First-principles data

Crystal & Case & Method & Remark & V$_{rel}$ (q = -2, E$_{F}$ = VBM) [Å³] & Relaxation volume in charge state -2 with the Fermi level at the conduction band minimum [Å³] & Strain derivative of the defect formation energy, dE_f/dε, for biaxial tension in the (001) plane, q = -2, E$_{F}$ at the VBM [meV/%] & Strain derivative of the defect formation energy under uniaxial tension along [100], charge state -2, Fermi level at the VBM [meV/%] \\
\hline
zircon-type hafnium silicate & tin replacing hafnium ($\mathrm{Sn_{Hf}}$), minimum-energy configuration at every charge state & r2SCAN & not checked against measurements & 18.5 & 10.6 & -348 & -165 \\